First-principles data

compound	space group	method	result
Li2CaMnCl6	R3	r2SCAN+U shifted to the HSE06 gap	refractive index at 589 nm (across c) 1.76; refractive index at 589 nm (along c) 1.75
GaFeCaO4	#63	r2SCAN+U	elastic constant (C11) 192 GPa; elastic constant (C12) 46.7 GPa; elastic constant (C13) 61.8 GPa; elastic constant (C22) 237 GPa; elastic constant (C23) 101 GPa; elastic constant (C33) 261 GPa
CuRh6Cr	#123	r2SCAN	nearest neighbours (Cr–Rh) 2.65 Å; nearest neighbours (Rh–Rh) 2.65 Å; nearest neighbours (Rh–Cu) 2.66 Å
Y4TeS2	#166	r2SCAN+rVV10	mean Bader charge (Y) 1.28 e; mean Bader charge (Te) -1.42 e; mean Bader charge (S) -1.84 e
C17H12Cl2N2O2Pb	P-1	r2SCAN+rVV10 shifted to the HSE06 gap	refractive index at long wavelengths 1.85; electronic permittivity 3.41; refractive index at 589 nm 1.91; birefringence at long wavelengths 0.216; birefringence at 589 nm 0.251; Abbe number 19
SrMgCu2Si2	P-3m1	r2SCAN	colour CIELAB (L*) 67; colour CIELAB (a*) -2; colour CIELAB (b*) -9; colour CIELAB (C*) 9
Mg3CuO4	#221	r2SCAN	log moment slope with log volume 0.97; hydrostatic bulk modulus 175 GPa
PtNbTi2N	#123	r2SCAN	interband ε2 (3 eV) 11; interband ε2 (5 eV) 8.1